Simulation summary

- vapor-phase Fe(CO)3(OH2) splitting into neutral Fe(CO)2(OH2) and CO fragments: CCSD(T)//ωB97X-D3(BJ) (remark: not checked against measurements; some of this molecule's thresholds have a large triples correction; spin-contaminated) bond dissociation energy at 0 K 1.62 eV
- vapor-phase elimination of atomic Cl from TeCl(NiPr2) to give Te(NiPr2): B2GP-PLYP-D3(BJ)//ωB97X-D3(BJ) (remark: not checked against measurements) bond dissociation energy at 0 K 2.66 eV
- gas-phase dissociation SeCl(OtBu) → Se(OtBu) + Cl: ωB97M-V//ωB97X-D3(BJ) (remark: not checked against measurements) bond dissociation energy at 0 K 2.63 eV
- the gas-phase dissociation NiH(iPr-amd) → Ni(iPr-amd) + H, iPr-amd: N,N'-diisopropylacetamidinato: PBE0-D3(BJ)//ωB97X-D3(BJ) (remark: not checked against measurements) bond dissociation energy at 0 K 2.58 eV
- the gas-phase dissociation AlCl2(iPr-amd) → AlCl(iPr-amd) + Cl, iPr-amd: N,N'-diisopropylacetamidinato: B2GP-PLYP-D3(BJ)//ωB97X-D3(BJ) (remark: not checked against measurements) bond dissociation energy at 0 K 5.37 eV
- gas-phase dissociation Y(allyl)3 → Y(allyl)2 + allyl: ωB97M-V//ωB97X-D3(BJ) (remark: not checked against measurements) bond dissociation energy at 0 K 3.24 eV
- gas-phase dissociation Y(NH2)(OEt)2 → Y(OEt)2 + NH2: PBE0-D3(BJ)//ωB97X-D3(BJ) (remark: not checked against measurements) bond dissociation energy at 0 K 3.85 eV
- gas-phase dissociation MgCp(tBu) → Mg(tBu) + Cp: ωB97M-V//ωB97X-D3(BJ) (remark: not checked against measurements) bond dissociation energy at 0 K 3.58 eV
- gas-phase dissociation CoCp(CO)(OH2) → CoCp(OH2) + CO: B2GP-PLYP-D3(BJ)//ωB97X-D3(BJ) (remark: not checked against measurements; a ground state's spin is unsure; spin-contaminated) bond dissociation energy at 0 K 0.91 eV
- gas-phase dissociation NbCl4(OSiMe3) → NbCl3(OSiMe3) + Cl: PBE0-D3(BJ)//ωB97X-D3(BJ) (remark: not checked against measurements) bond dissociation energy at 0 K 3.20 eV
- isolated-molecule dissociation Ru(allyl)(CO)2 → Ru(CO)2 + allyl: CCSD(T)//ωB97X-D3(BJ) (remark: not checked against measurements) bond dissociation energy at 0 K 3.13 eV
- gas-phase dissociation Si(OH)2(OEt)2 → Si(OH)(OEt)2 + OH: CCSD(T)//ωB97X-D3(BJ) (remark: not checked against measurements) bond dissociation energy at 0 K 5.94 eV
- gas-phase dissociation Fe(C6H6)(C4H6) → Fe(C6H6) + 1,3-C4H6, ligand: butadiene: r2SCAN-D4//ωB97X-D3(BJ) (remark: not checked against measurements; the double hybrid and the other functionals disagree) bond dissociation energy at 0 K 2.73 eV
- the gas-phase dissociation AsMe2(NHtBu) → AsMe2 + NHtBu: ωB97M-V//ωB97X-D3(BJ) (remark: not checked against measurements) bond dissociation energy at 0 K 2.71 eV
- dissociation of hexafluoroacetylacetonate from PdF(hfac) in the gas phase, hfac: hexafluoroacetylacetonato: r2SCAN-D4//ωB97X-D3(BJ) (remark: not checked against measurements) bond dissociation energy at 0 K 3.28 eV
- gas-phase dissociation NiCl2(tmeda) → NiCl(tmeda) + Cl, tmeda: tetramethylethylenediamine: B2GP-PLYP-D3(BJ)//ωB97X-D3(BJ) (remark: not checked against measurements) bond dissociation energy at 0 K 3.16 eV
- gas-phase dissociation Ge(hmds)(OH) → Ge(OH) + hmds, hmds: bis(trimethylsilyl)amido: B2GP-PLYP-D3(BJ)//ωB97X-D3(BJ) (remark: not checked against measurements) bond dissociation energy at 0 K 4.08 eV
- vapor-phase Mn(SiH3)(CO)4 splitting into neutral Mn(CO)4 and SiH3 fragments: PBE0-D3(BJ)//ωB97X-D3(BJ) (remark: not checked against measurements; a ground state's spin is unsure) bond dissociation energy at 0 K 2.41 eV
- gas-phase dissociation In(SiMe3)Cl2 → In(SiMe3)Cl + Cl: CCSD(T)//ωB97X-D3(BJ) (remark: not checked against measurements) bond dissociation energy at 0 K 3.95 eV
- gas-phase dissociation Ge(dmae)2 → Ge(dmae) + dmae, dmae: 2-dimethylaminoethoxo: B2GP-PLYP-D3(BJ)//ωB97X-D3(BJ) (remark: not checked against measurements) bond dissociation energy at 0 K 4.26 eV
- gas-phase dissociation BCl(NMe2)2 → BCl(NMe2) + NMe2: CCSD(T)//ωB97X-D3(BJ) (remark: not checked against measurements) bond dissociation energy at 0 K 4.79 eV
- gas-phase dissociation Zr(OMe)4(NHMe2) → Zr(OMe)4 + HNMe2: ωB97M-V//ωB97X-D3(BJ) (remark: not checked against measurements) bond dissociation energy at 0 K 0.71 eV
- gas-phase dissociation CoH(iPr-amd) → CoH + iPr-amd, iPr-amd: N,N'-diisopropylacetamidinato: PBE0-D3(BJ)//ωB97X-D3(BJ) (remark: not checked against measurements; the double hybrid and the other functionals disagree) bond dissociation energy at 0 K 3.57 eV
- the gas-phase dissociation InMe3(OMe2) → InMe3 + Me2O: CCSD(T)//ωB97X-D3(BJ) (remark: not checked against measurements) bond dissociation energy at 0 K 0.58 eV